At the MACE-MPA-0 (machine-learned potential) level, Ru5Ni2Si2Ge2 (P3m1) shows a lowest q = 0 optical phonon frequency ν$_{opt}$ (minus sign if imaginary) of 55.21 cm⁻¹.